sodium magnesium phosphide Na3MgP (space group P4/nmm) by PBEsol => resistivity at 300 K of a square wire 8 nm wide 32.4 μΩ cm
radium hafnium telluride RaHfTe3 (space group Pnma), temperature: 300 by Boltzmann equation in r2SCAN+rVV10 => mean lattice thermal conductivity in r2SCAN with dispersion forces at 300 K 1.09 W/(m K), lattice thermal conductivity in its worst direction at 300 K by the Boltzmann equation in r2SCAN 0.92 W/(m K), ratio of the best direction's lattice thermal conductivity to the worst's at 300 K by the Boltzmann equation in r2SCAN 1.34, mean width of the phonons, as a share of their frequency, at 300 K by the Boltzmann equation in r2SCAN 3.71 %, share of the lattice thermal conductivity that is tunnelling between modes at 300 K by the Boltzmann equation in r2SCAN 21.71 %
AgScV2Te4 (space group R3m) by r2SCAN (remark: without scattering by spins) => lattice thermal conductivity along a at 300 K by the Boltzmann equation in r2SCAN 1.22 W/(m K), lattice thermal conductivity along b at 300 K by the Boltzmann equation in r2SCAN 1.22 W/(m K), lattice thermal conductivity along c at 300 K by the Boltzmann equation in r2SCAN 0.69 W/(m K), mean lattice thermal conductivity with one isotope of each element at 300 K by the Boltzmann equation in r2SCAN 1.05 W/(m K), lattice thermal conductivity in its best direction at 300 K by the Boltzmann equation in r2SCAN 1.22 W/(m K)
Be2GeSiN4 (space group Pc), (100) surface by r2SCAN => surface energy 2.34 J/m2
iron antimonide FeSb2 (space group Pnnm) by r2SCAN => formation energy 0.07 eV/atom [measured: formation enthalpy = -15.1 kJ/mol (298 K)]
intermetallic BaTlBi (space group P3m1) by HSE06 => calculated band gap 0.80 eV
calcium ruthenium carbide Ca2RuC6 (space group R-3m) by HSE06 => formation energy 0.28 eV/atom
scandium titanium nitride Sc5TiN6 (space group C2/m) by anisotropic Eliashberg theory in r2SCAN => superconducting temperature by anisotropic Eliashberg theory in r2SCAN 0.0 K
BaSi(PO4)2 (space group C2/m), (101) surface plane by r2SCAN => surface energy 0.78 J/m2
magnesium beryllium carbide Mg2BeC (space group R3m) by r2SCAN => calculated band gap 0.00 eV
BaSrB4C4 (space group I422), carriers: electrons by a model fitted to full electron-phonon transport (PBEsol, on bands fitted to HSE06's) => peak power factor with electrons 16 μW/(cm K²)
Ba2MoO5 (space group I4cm), (110) surface by r2SCAN => surface energy 0.58 J/m2
barium nickel oxide BaNiO3 (space group Pnma), temperature: 300 by r2SCAN => lattice thermal conductivity in its best direction at 300 K by the Boltzmann equation in r2SCAN 40.36 W/(m K), mean lattice thermal conductivity with one isotope of each element at 300 K by the Boltzmann equation in r2SCAN 16.86 W/(m K), share of the heat-carrying phonons' scattering that is by four-phonon collisions at 300 K by the Boltzmann equation in r2SCAN 10.7 %, free path beyond which half of the heat is carried at 300 K by the Boltzmann equation in r2SCAN 20.7 nm, lattice thermal conductivity along a at 300 K by the Boltzmann equation in r2SCAN 40.36 W/(m K), lattice thermal conductivity along b at 300 K by the Boltzmann equation in r2SCAN 2.97 W/(m K)
Sm2Gd2Cu2TiO10 (space group P2_1) by r2SCAN+U (remark: 4f moments left out) => largest atomic moment 6.83 μB, magnetisation 0.00 T, lead of parallel spins over the best other order -73.2 meV per magnetic atom
yttrium tin selenide Y3SnSe2 (space group C2/c) by r2SCAN => calculated band gap 0.00 eV
Sr2Br3F13 (space group P-1), (-111) surface by r2SCAN => surface energy 0.17 J/m2
sodium cadmium hafnium oxide Na2Cd3HfO6 (space group Fddd) by HSE06 => calculated band gap 2.62 eV
cesium gold silicide CsAuSi (space group P6_3/mmc) by r2SCAN => bulk modulus 23 GPa
Sb4Si3O12 (space group C2) by r2SCAN => volume 17.2 Å³/atom
BaSrPbSi3O9 (space group P-1), temperature: 300 by Boltzmann equation in PET-MAD, on a structure that the potential relaxed and DFT didn't => mean lattice thermal conductivity at 300 K by the Boltzmann equation in a learned potential 1.42 W/(m K), mean lattice thermal conductivity with one isotope of each element at 300 K by the Boltzmann equation in a learned potential 1.43 W/(m K), mean width of the phonons, as a share of their frequency, at 300 K by the Boltzmann equation in a learned potential 2.39 %, share of the lattice thermal conductivity that is tunnelling between modes at 300 K by the Boltzmann equation in a learned potential 17.60 %, share of the heat-carrying phonons' scattering that is by four-phonon collisions at 300 K by the Boltzmann equation in a learned potential 6.8 %, free path beyond which half of the heat is carried at 300 K by the Boltzmann equation in a learned potential 13.9 nm
intermetallic Co7Pt (space group Fm-3m) by r2SCAN => volume 11.6 Å³/atom
magnesium tantalum nitride Mg2TaN3 (space group Cmc2_1) by r2SCAN (remark: without LO-TO splitting) => highest zone-center phonon 858 cm-1
intermetallic Co5Ga8 (space group I4_1/a) by r2SCAN => formation energy -0.08 eV/atom
Zn2InPN4 (space group Pmn2_1) by HSE06 => highest vibration at Γ, without the longitudinal shift, in HSE06 917 cm⁻¹, scattering efficiency of the strongest Raman line above 50 cm⁻¹ in HSE06 98.3 10⁻⁹ per cm and steradian, scattering efficiency of all the Raman lines above 50 cm⁻¹, longitudinal ones aside, in HSE06 357.4 10⁻⁹ per cm and steradian, share of the strongest Raman line in the spectrum's area, in HSE06 28 %